Al replacing N in the TiN(001) / a-ZrO2 / TiN(001) stack with 5.2 O atoms per nm² in excess (site 1.8 Å from the electrode's outer plane (interface 1), 5 Ti neighbours, 8.6×10¹³ /cm²) was studied in r2SCAN (remark: one site in one model; the defect moves or rebonds away from this site; includes another atom's leaving its site), where its d(Al–O), shortest bond of the Al atom equals 1.780 Å and its Bader charge on Al equals 2.58 e.